DFT results

crystal  space group  system  method  remark  result
Ag$_{3}$Sn$_{2}$Si$_{3}$P$_{6}$  I-43m  P vacancy defect  DD-RSH-CAM  -  transition level above valence band (0/-1) 0.02 eV; transition level below conduction band (0/-1) 0.38 eV
HfTiO$_{4}$  P-1  Nb-on-Ti substitution  r2SCAN with HSE06 band edges  -  transition level above valence band (+1/0) 4.13 eV; transition level below conduction band (+1/0) 0.79 eV
calcite-type ScBO$_{3}$  R-3c  B self-interstitial  HSE06  further charges may be stable  transition level above valence band (+3/+1) 3.75 eV; transition level above valence band (+1/-1) 5.31 eV; transition level below conduction band (+1/-1) 0.98 eV
SrCaSn  Pnma  B-on-Sn substitution  HSE06  -  transition level above valence band (0/-1) 0.39 eV; transition level below conduction band (0/-1) 0.29 eV
La$_{4}$Zr$_{3}$O$_{12}$  P1  Nb-on-Zr substitution, site 1a: 0.72 0.41 0.88  r2SCAN with HSE06 band edges  -  transition level above valence band (-2/-3) 4.84 eV; transition level below conduction band (-2/-3) 0.63 eV
Cu$_{2}$GeS$_{3}$  Imm2  S antisite on the Ge site  HSE06  -  transition level above valence band (0/-1) 0.44 eV; transition level below conduction band (0/-1) 0.21 eV
RbZn(HSeO$_{3}$)$_{2}$Cl  P2/c  O self-interstitial  r2SCAN with HSE06 band edges  -  transition level above valence band (+2/+1) 0.88 eV
NaCuTiS$_{3}$  Pnma  Mn-on-Cu substitution  HSE06  further charges may be stable  transition level above valence band (+1/0) 0.58 eV; transition level below conduction band (+1/0) 0.38 eV
Ag$_{2}$CdGeTe$_{3}$Se  Cm  Ge vacancy defect  HSE06  -  transition level above valence band (+2/+1) 0.34 eV; transition level below conduction band (+2/+1) 0.30 eV
Ga4Sb3As  I-42m  interstitial H  DD-RSH-CAM  -  transition level above valence band (+1/-1) 0.51 eV; transition level below conduction band (+1/-1) 0.43 eV
MgB2C2  Cmce  Sm on Mg's site, site 8f at 0 0.22 0.49  HSE06  further charges may be stable; 4f levels left out  transition level above valence band (+1/0) 1.30 eV; transition level below conduction band (+1/0) 0.59 eV
Sb$_{2}$Se$_{3}$  C2/m  F-on-Se substitution, on the 4i (0.12, 0, 0.96) site  HSE06  -  transition level above valence band (+1/-1) 0.70 eV; transition level below conduction band (+1/-1) 0.13 eV